DFT results

Sc₃PbN [Pm3̄m]; GGA-PBE; enthalpy of formation: -1.04 eV/atom